{"formula": "monoclinic HfO2", "sg": "P21/c", "case": "Lu on Hf's site next to Nb on Hf's site, charge +1, spin 1/2, about C1 symmetry, nucleus: Lu with 7 O at 2.15 to 2.33 Å, part of the defect, 2.33 Å from the atom with the most spin", "xc": "DD-PBE0 on HSE06 geometries", "Voronoi spin population of the atom [electrons]": -0.002}
{"formula": "alpha-quartz silica", "sg": "P3_221", "case": "oxygen–phosphorus complex (O(i)–P(Si)), total magnetic moment 1 μB for q = 0 and 0 μB for q = -1, metastable configuration at q = -1", "xc": "HISS", "remark": "such values missed their lab check", "energy released on relaxing charge state 0 from the equilibrium geometry of charge state -1 to its own [eV]": 1.68, "Huang–Rhys factor in charge state 0, starting from the geometry of charge state -1": 37, "effective phonon frequency ħΩ for charge state 0 in the 0/-1 configuration coordinate diagram [meV]": 39, "energy released on relaxing charge state -1 from the equilibrium geometry of charge state 0 to its own [eV]": 1.76, "Huang–Rhys factor in charge state -1, starting from the geometry of charge state 0": 38, "effective phonon frequency ħΩ for charge state -1 in the 0/-1 configuration coordinate diagram [meV]": 40}
{"formula": "otherwise Cl-covered Ge(001)-2×1", "case": "band of the antisymmetric deformation of SiH3 bonded to Ge (2 modes per cell) at the reacting site after the step SiH4(g) → SiH3* + H* (at the two atoms of one dimer (bare Ge and bare Ge)), 2.6 nm² cell", "xc": "DFT (PBEsol)", "remark": "not checked against measurements; the product may have lower forms", "surface-normal component of the infrared intensity per cell [km/mol]": 1.8}
{"formula": "bare W(110)", "case": "ordered monolayer of the carboxylic acid C7H5F9O2 (R-COOH → RCOO* + ½ H2, R = 1H,1H,2H,2H-perfluorohexyl), 2.36 molecules per nm², 1 per cell", "xc": "BEEF-vdW on rev-vdW-DF2 geometries", "remark": "not checked against measurements", "bare-surface work function Φ_0 [eV]": 5.06}
{"formula": "tetragonal ordered Ga0.5Al0.5Sb", "sg": "P-4m2", "case": "gallium-site silver (Ag(Ga)), ordered compound, μ_i set to the pure elements", "xc": "r2SCAN+rVV10 with HSE06 band edges", "remark": "not checked against measurements", "defect formation energy E^f for a mid-gap Fermi level [eV]": 1.77, "stable charge state q at midgap E_F [e]": -2}
{"formula": "wurtzite AlN", "sg": "P63mc", "case": "B on Al's site next to Be on Al's site, charge 0, spin 1/2, about C1 symmetry, nucleus: Be with 3 N at 1.70 to 1.71 Å, part of the defect, 2.74 Å from the atom with the most spin", "xc": "HSE06 hybrid DFT", "isotropic part of the beryllium-9 hyperfine coupling tensor [MHz]": 1.10, "dipolar hyperfine coupling constant T of ⁹Be (A∥ = a_iso + 2T) [MHz]": -0.53, "C_Q(⁹Be) [MHz]": 2.13, "EFG asymmetry parameter η": 0.03, "Voronoi spin population of the atom [electrons]": 0.008, "net s-electron spin within the atom's projector augmented-wave sphere [electrons]": -0.001}
{"formula": "reactant complex of the gas-phase abstraction Hf(N(CH3)2)4 + CH3 → Hf(CH3NCH2)(N(CH3)2)3 + CH4", "case": "doublet state", "xc": "ωB97X-D3(BJ)", "C–H separation for the bond that undergoes scission in the reaction [Å]": 1.11, "MBO of the C–H bond that breaks in the reaction": 0.93, "C-H bond distance (bond that forms during the reaction) [Å]": 2.64, "C-H Mayer bond order (bond formed by the reaction)": 0.03}
{"formula": "Si0.5Ge0.5(100)(2×1) with two F per dimer (one on each atom)", "case": "etch step F2(g) → F (on a further Ge and a further Ge) + F (on the site's own Ge), with the surface's Ge-Ge and Ge-F parted, and Ge-F formed (the first reaction of F2 near the Ge-Ge back bond of (*Ge)(*Si)GeF2; once the site has reacted with 1 F2), at a site with one Ge that starts bonded to F at 1.72, F at 1.78, Si at 2.40 and Ge at 2.43 Å, 1.22 nm² cell", "xc": "HSE06-D3(BJ)//r2SCAN+rVV10", "remark": "its k-points omit Γ, so the gap may be too wide; one random arrangement of the alloy", "computed initial thin-slab band gap including surface states [eV]": 1.91, "slab HOMO energy vs. vacuum before the reaction step [eV]": -7.39, "E_LUMO − E_vac of the slab before reaction [eV]": -5.48, "computed band gap of the thin slab with adsorbed products, including surface states [eV]": 2.01}
{"formula": "hexagonal La2O3", "sg": "P-3m1", "case": "Hf on La's site next to N on O's site, charge 0, at a 4-fold site of O, C3v symmetry, local vibrational mode: the 3rd highest of 3, mostly of atoms other than the defect's N, 2-fold degenerate", "xc": "HSE06 at r2SCAN's lattice", "remark": "its lab check passed, but had no case like this; may lie within the host's longitudinal optical band", "ω_harm [cm-1]": 573}
{"formula": "zircon-type hafnium silicate", "case": "nitrogen–lanthanum complex (N(O)–La(Hf)), charge-state-specific ground-state geometry", "xc": "HSE06 hybrid DFT", "remark": "the pair may not be bound; the supercell may bias an open shell's anisotropy; not checked against measurements", "strain derivative of the defect formation energy, dE_f/dε, for biaxial tension in the (001) plane, q = -1, E_F at the VBM [meV/%]": -394, "dE_f/dε for uniaxial stress ∥ [100] (ε > 0 in tension, q = -1, E_F = E_VBM, min. over orientations) [meV/%]": -204, "maximum strain derivative of the defect formation energy over orientations, uniaxial tension along [100], charge state -1, Fermi level at the VBM [meV/%]": -171}
{"formula": "zircon-type ZrSiO4", "case": "silicon-site manganese (Mn(Si))", "xc": "r2SCAN with HSE06 band edges", "remark": "less sure for a partly filled d or f shell; the host's gap may be too narrow; this method missed its lab check", "(2+/+) double donor level above the valence band [eV]": 0.72, "(2+/+) double donor level below the conduction band [eV]": 5.72, "(+/0) donor level above the valence band [eV]": 2.28, "(+/0) donor level below the conduction band [eV]": 4.17, "(0/-) acceptor level above the valence band [eV]": 3.34, "(0/-) acceptor level below the conduction band [eV]": 3.10}
{"formula": "gallium arsenide", "case": "sulfur–gallium complex (S(As)–Ga(As)), charge 0, spin 1/2, about C1 symmetry, nucleus: As with 4 Ga at 2.45 to 2.51 Å, 3.95 Å from the atom with the most spin", "xc": "DD-PBE0 on HSE06 geometries", "remark": "sensitive to the k-mesh; the sign means little, as η is near 1", "quadrupole coupling constant e²qQ/h of ⁷⁵As [MHz]": -13.2}
{"formula": "dissociation of adsorbed N2O into adsorbed N2 and O on Cl-precovered Mo(110) (8.9 Cl atoms per nm²)", "case": "cell cross-section 1.12 nm^2", "xc": "optB88-vdW//rev-vdW-DF2", "remark": "not checked against measurements; the layer rearranges into a higher form than its reference, and a lower one may exist; an adsorbed state may be short-lived", "energy change of the surface reaction, each species adsorbed on its own [eV]": -2.93}
{"formula": "Si(100)-(2×1), with one F on each dimer atom", "case": "recoil ejection of Si from the surface, kick along the outward normal to the Si atom, which has 4 Si-Si bonds to the surface and lies 2.71 Å below the highest atom, 1.18 nm² cell at 0 K, one trajectory after a recoil of 13.61 eV", "xc": "r2SCAN molecular dynamics", "upward displacement of the Si atom at 55.36 fs [Å]": 3.56, "upward displacement of the Si atom at 67.39 fs [Å]": 4.08, "upward displacement of the Si atom at 78.66 fs [Å]": 4.51, "upward displacement of the Si atom at 93.81 fs [Å]": 5.03, "upward displacement of the Si atom at 110.54 fs [Å]": 5.56}
{"formula": "CH2 adsorbed on the Al-terminated NiAl(100) surface", "xc": "rev-vdW-DF2", "nearest surface Al distance from adsorbate C [Å]": 2.01, "length of the C–H bond in the adsorbed state [Å]": 1.10}
{"formula": "CH3CCH2 adsorbed on the Al-terminated Ni2Al3(10-11) surface", "xc": "optB88-vdW//rev-vdW-DF2", "remark": "the same calculation in rev-vdW-DF2 missed its lab check", "formation energy with CH4(g) and H2(g) as reference states [eV]": 2.05}
{"formula": "the reaction Ta(CH3)3Cl2* → Ta(CH2)(CH3)2Cl2* + H* on Si-terminated TaSi2(10-12) precovered with 7.9 Cl per nm²", "case": "1.53 nm² cell", "xc": "RPBE//rev-vdW-DF2", "remark": "the surface itself rearranges; the layer rearranges into a lower form than its reference; counts from the reactant's rearranged layer; the top may be too high, as its layer is in a higher form than the reactant's; may include a further rebuilding of the surface; the reactant is unbound in this method, so this means little", "intrinsic activation energy of the surface step, from the adsorbed reactant [eV]": 3.18}
{"formula": "α-Ga2O3 (R-3c) with Ti on 1.56% of the Ga sites (6.5×10²⁰ cm⁻³)", "case": "periodic array of neutral dopants, at the undoped r2SCAN lattice, site symmetry 1, no spin-orbit coupling", "xc": "r2SCAN meta-GGA", "remark": "not checked against measurements; another form is close in energy, and other methods may prefer it; dopant states pin the Fermi level, so the carrier count is an estimate", "mean energy of the second-lowest majority-spin Ti d level in the conduction band above the valence band edge [eV]": 4.76, "E_min − E_VBM of the second-lowest majority-spin Ti d level in the conduction band [eV]": 4.69, "top of the second-lowest majority-spin Ti d-derived conduction-band level, measured from the valence band maximum [eV]": 4.91, "electron occupancy of the next-to-lowest majority-spin Ti d level lying in the conduction band [%]": 0.0, "fraction of the second-lowest majority-spin Ti d conduction-band state localized on Ti [%]": 81}
{"formula": "Si dangling bond back-bonded to three Si atoms near the Al2O3/Si(001) interface", "case": "0.5 Å into the Si from interface 2, the lower (001) face of Si against Al2O3, total charge 0, reaction: among the atoms of Si-Cl + H2O, a step that breaks Si-Cl, Al-O and O-H and forms Si-O, Al-Cl and O-H", "xc": "RPBE", "remark": "one path at one site in one model; a more direct path may be much lower; the products have a lower arrangement; not checked against measurements", "reverse energy barrier [eV]": 0.89}
{"formula": "amorphous Ga-Zn oxide (Ga:Zn = 1:2)", "case": "13 O atoms (those within 4 Å of the defect) at an O vacancy (charge 0; the missing O was bonded to 1 Ga and 3 Zn; nearest metals Zn at 1.7 Å, Zn at 1.8 Å, Zn at 1.9 Å, Ga at 3.0 Å and Zn at 3.2 Å)", "xc": "r2SCAN meta-GGA", "remark": "not checked against measurements; a learned potential made the glass; includes a lasting rearrangement of the glass", "mean initial-state O 1s core-level shift (CLS) in binding energy vs. the same atoms without the defect [eV]": -0.16}
{"formula": "cubic aluminum arsenide", "sg": "F-43m", "case": "interstitial H at the Al core of the 90° Shockley partial, Burgers vector 1/6⟨112⟩, line along ⟨110⟩, glide plane (111), core structure: glide set, with the double-period reconstruction, one defect per 16.1 Å of line", "xc": "r2SCAN meta-GGA", "d_NN(H), bulk, q = -1 [Å]": 1.85, "Löwdin charge of H in the bulk, charge state -1 [e]": -0.24}
{"formula": "non-crystalline In-Zn oxide of metal composition In:Zn = 1:2", "case": "H atom (neighbours In at 1.87 Å (which has 4 O), Zn at 1.93 Å (4 O); nearest O at 2.61 and 2.73 Å) at an O vacancy holding two H (charge 0; as two H on metals; the missing O was bonded to 2 In and 2 Zn; nearest metals In at 2.1 Å, Zn at 2.2 Å, Zn at 2.4 Å, In at 2.8 Å and Zn at 3.0 Å)", "xc": "r2SCAN meta-GGA", "remark": "such values missed their lab check, which had only other elements; a learned potential made the glass; includes a lasting rearrangement of the glass", "²H QCC (C_Q) [MHz]": 0.046, "EFG asymmetry parameter η": 0.09}
{"formula": "the reaction CH3CH(CH3)OH* → CH3CH(CH3)O* + H* on Ir(111) precovered with 2.5 Me-amd per nm²", "case": "1.61 nm² cell, Me-amd: N,N'-dimethylacetamidinate", "xc": "rev-vdW-DF2", "remark": "this method missed its lab check on clean surfaces' barriers; it binds differently on the clean surface; the clean surface's cell may differ in width", "change in transition-state energy from the clean surface, with both energies relative to the gas [eV]": 0.08}
{"formula": "amorphous In-Ga oxide (In:Ga = 2:1)", "case": "O atom (bonded to 2 In and 2 Ga; 2.51 Å from the defect) at interstitial H (charge -1; as H on metal; nearest metals In at 1.9 Å, In at 2.0 Å, In at 2.3 Å, Ga at 3.2 Å and In at 3.3 Å)", "xc": "HSE06 on r2SCAN geometries", "remark": "such values missed their lab check; a learned potential made the glass; usually not the lowest form at this charge", "¹⁷O quadrupolar coupling constant C_Q [MHz]": -1.82}
{"formula": "C", "sg": "Fd-3m", "case": "Be on C's site next to Be on C's site, charge 0, spin 1, about C3v symmetry, nucleus: C with 3 C at 1.50 to 1.57 Å and 1 Be at 1.60 Å, 2.99 Å from the atom with the most spin, mean of 3 alike", "xc": "r2SCAN on HSE06 geometries", "remark": "in a test radical the isotropic part was over 25% off the all-electron value", "isotropic ¹³C hyperfine coupling constant [MHz]": 11.9, "axial component b of the carbon-13 hyperfine tensor (A∥ = a + 2b) [MHz]": 4.98}
{"formula": "surface step Si2H6* + Cl* → SiH3SiH2* + HCl* on an Ru(0001) slab carrying 5.9 preadsorbed Cl atoms per nm²", "case": "cell cross-section 1.02 nm^2", "xc": "optB88-vdW//rev-vdW-DF2", "remark": "not checked against measurements; an adsorbate has partly split; it may split as it lands", "energy change of the surface reaction, each species adsorbed on its own [eV]": 0.50}
{"formula": "gaseous MoCl2(PMe3)", "case": "name: dichloro(trimethylphosphine)molybdenum", "xc": "binary-encounter-Bethe (BEB) theory on G0W0 levels//ωB97X-D3(BJ)", "remark": "not checked against measurements", "peak electron-impact TICS [Å²]": 27.2, "electron energy at the ionization cross section maximum [eV]": 66}
{"formula": "c-indium oxide", "case": "oxygen–zirconium complex (O(i)–Zr(In)), charge 0, spin 1/2, on the In site with 6 O at a mean 2.19 Å, about C1 symmetry, nucleus: Zr with 7 O at 2.01 to 2.23 Å, part of the defect, 2.01 Å from the atom with the most spin", "xc": "DD-PBE0 on HSE06 geometries", "remark": "this charge is never the stable one; the isotropic part lacks core polarization", "⁹¹Zr anisotropic hyperfine coupling constant b (A∥ = a + 2b) [MHz]": 0.55}
{"formula": "amorphous In-Zn oxide (In:Zn = 5:1)", "case": "O atom (bonded to 3 In and 1 Zn; 3.22 Å from the defect) at an O vacancy (charge 0; the missing O was bonded to 3 In; nearest metals In at 1.6 Å, In at 1.7 Å, In at 2.0 Å and In at 3.8 Å)", "xc": "r2SCAN meta-GGA", "remark": "such values missed their lab check; a learned potential made the glass", "¹⁷O quadrupolar coupling constant C_Q [MHz]": 0.81, "EFG asymmetry parameter η": 0.89}
{"formula": "amorphous Ga-Zn oxide (Ga:Zn = 5:1)", "case": "Zn atom (with a share of the trapped electrons; neighbours O at 1.96, 2.01 and 2.04 Å; nearest metal Ga at 2.54 Å; 2.29 Å from the defect) at interstitial H (charge -1; as a hydroxyl; nearest metals Zn at 2.3 Å, Ga at 2.3 Å, Ga at 2.4 Å, Ga at 2.7 Å and Ga at 3.0 Å)", "xc": "LAK ΔSCF on r2SCAN geometries", "remark": "not checked against measurements; a learned potential made the glass; metals trap two of the electrons; includes a lasting rearrangement of the glass; without the cell's charged background, about 0.2 eV higher per unit of positive charge", "Zn 2p BE shift vs. mean Zn BE of the defect-free film [eV]": -0.43}
{"formula": "bilayer of GaSe-type Ga2SSe (Se-Ga-Ga-S from the bottom) on GaS in AbbA BccB stacking", "case": "sites labeled bottom to top, uppercase for anions and lowercase for cations, strained to the same lattice parameter", "xc": "rev-vdW-DF2", "remark": "not checked against measurements", "electrostatic potential offset between vacuum plateaus (top minus bottom) [mV]": -253.6, "interlayer shear mode frequency in the rigid-layer approximation [cm-1]": 14.1, "wavenumber of the rigid-layer breathing mode [cm-1]": 28.0}
{"formula": "In-Ga-Zn oxide (amorphous, 2:1:3 metal atomic ratio)", "case": "In atom (bonded to 5 O; 3.19 Å from the defect) at an O vacancy (charge +2; the missing O was bonded to 2 In and 1 Zn; nearest metals Zn at 2.3 Å, In at 2.3 Å, In at 2.8 Å, In at 3.1 Å and In at 3.2 Å)", "xc": "HSE06 on r2SCAN geometries", "remark": "such values missed their lab check, which had only other elements; a learned potential made the glass", "¹¹⁵In quadrupolar coupling constant C_Q [MHz]": -266}